Calculated properties

monoclinic P21/c ZrO₂ co-doped with Si (3.12%) and Ti (3.12%) on the cation sublattice, stress-free, one quasi-random Zr30SiTiO64 cell
functional: LDA
⟨ε^S⟩, static relative permittivity: 19.7
smallest principal component of the clamped static dielectric tensor: 16.2
intermediate principal static κ at fixed strain: 20.3
largest principal static ε_r at constant strain: 22.5

polar orthorhombic (Pca21) ZrO₂ with C on 1.56% of the anion sites and compensating vacancies on 1.56% of the O sites, stress-free, Zr32CO62 cell
functional: HSE06
⟨ε^S⟩, static relative permittivity: 26.8
long-axis (a) static dielectric constant, strain-clamped: 21.0
clamped static relative permittivity along b: 28.7
ε_c at fixed strain (static, polar axis): 30.7

Sc/W co-doped tetragonal Hf₀.₅Zr₀.₅O₂ (P42/nmc) with 12.5% Sc and 6.25% W on the cation sites, stress-free, one quasi-random Hf13Zr13Sc4W2O64 cell
functional: LDA
remark: the same calculation in r2SCAN+rVV10 missed its lab check; the tetragonal cell is distorted, and is tetragonal only on average
⟨ε^S⟩, static relative permittivity: 39.5
smallest principal component of the clamped static dielectric tensor: 24.0
intermediate principal static κ at fixed strain: 43.1
largest principal static ε_r at constant strain: 51.4

(Nb, N) co-substituted perovskite SrZrO₃ (1 Nb on Zr sites and 1 N on O sites per 8 formula units), lowest arrangement found, stress-free, space group P1, pseudocubic axes a ≤ b ≤ c, single domain at 0 K and fixed strain
functional: LDA
remark: the same calculation in r2SCAN+rVV10 missed its lab check; the cell is polar, so this may be a frozen ferroelectric's response
average static dielectric constant: 36.4
total (electronic + ionic) dielectric constant along a: 40.2
static relative permittivity along the b axis: 35.6
static k value in the c direction: 33.5

anatase-phase TiO₂ in which 1 Mg and 1 W replace Ti atoms in a cell of 16 formula units, lowest arrangement found, stress-free, space group Pmm2, the ideal anatase cell's axes a ≤ b, single domain at 0 K and fixed strain
functional: r2SCAN+rVV10 with PBEsol's Born charges and ε∞
remark: this method missed its lab check
average static dielectric constant: 45.2
total (electronic + ionic) dielectric constant along a: 63.6
static relative permittivity along the b axis: 47.8
static k value in the c direction: 24.2

perovskite SrTiO3 with 1 Pb for Sr in 8 formula units, stress-free, space group R3, pseudocubic axes a ≤ b ≤ c, single domain at 0 K and fixed strain
functional: r2SCAN+rVV10 with PBEsol's Born charges and ε∞
remark: this method missed its lab check; a very soft mode makes the permittivity uncertain along one axis; the cell is polar, so this may be a frozen ferroelectric's response; omits the quantum motion that keeps real SrTiO3 non-polar
average static dielectric constant: 245
total (electronic + ionic) dielectric constant along a: 245
static relative permittivity along the b axis: 245
static k value in the c direction: 245

Hf₀.₂₅Zr₀.₇₅O₂:Sc (12.5 cat%) in the monoclinic P21/c phase with compensating V_O on 3.12% of sites, stress-free, one quasi-random Zr21Hf7Sc4O62 cell
functional: HSE06
⟨ε^S⟩, static relative permittivity: 18.1
smallest principal component of the clamped static dielectric tensor: 15.8
intermediate principal static κ at fixed strain: 18.9
largest principal static ε_r at constant strain: 19.6

tetragonal (P42/nmc) ZrO2 with N on 3.12% of the anion sites and Cl on 3.12% of the anion sites, stress-free, Zr32O60N2Cl2 cell
functional: r2SCAN
remark: the same calculation in r2SCAN+rVV10 missed its lab check; the tetragonal cell is distorted, and is tetragonal only on average; linear only in small fields; functionals disagree widely
⟨ε^S⟩, static relative permittivity: 63.1
smallest principal component of the clamped static dielectric tensor: 20.8
intermediate principal static κ at fixed strain: 49.2
largest principal static ε_r at constant strain: 119.5

La/P co-doped tetragonal Hf₀.₅Zr₀.₅O₂ (P42/nmc) with 9.38% La and 9.38% P on the cation sites, stress-free, one quasi-random Hf13Zr13La3P3O64 cell
functional: LDA
remark: the same calculation in r2SCAN+rVV10 missed its lab check; the tetragonal cell is distorted, and is tetragonal only on average
⟨ε^S⟩, static relative permittivity: 32.2
smallest principal component of the clamped static dielectric tensor: 27.7
intermediate principal static κ at fixed strain: 29.5
largest principal static ε_r at constant strain: 39.4

perovskite-structured NaTaO₃, (110) film at -2% biaxial strain, space group Pnma, pseudocubic axes a ≤ b, single domain at 0 K and fixed strain
functional: LDA
remark: the same calculation in r2SCAN+rVV10 missed its lab check; the soft mode is very sensitive to the pseudopotentials
average static dielectric constant: 92.7
static dielectric constant perpendicular to the film: 137
total (electronic + ionic) dielectric constant along a: 112
static relative permittivity along the b axis: 112
static k value in the c direction: 54.2

Sc/P co-doped tetragonal Hf₀.₅Zr₀.₅O₂ (P42/nmc) with 9.38% Sc and 9.38% P on the cation sites, stress-free, one quasi-random Hf13Zr13Sc3P3O64 cell
functional: r2SCAN
remark: the same calculation in r2SCAN+rVV10 missed its lab check; the tetragonal cell is distorted, and is tetragonal only on average; the cell is held, and may deform if free
⟨ε^S⟩, static relative permittivity: 32.8
smallest principal component of the clamped static dielectric tensor: 23.0
intermediate principal static κ at fixed strain: 32.0
largest principal static ε_r at constant strain: 43.5

monoclinic P21/c HfO₂ co-doped with Mg (3.12%) and Nb (6.25%) on the cation sublattice, stress-free, one quasi-random Hf29Nb2MgO64 cell
functional: r2SCAN+rVV10
⟨ε^S⟩, static relative permittivity: 18.3
smallest principal component of the clamped static dielectric tensor: 14.8
intermediate principal static κ at fixed strain: 19.1
largest principal static ε_r at constant strain: 20.8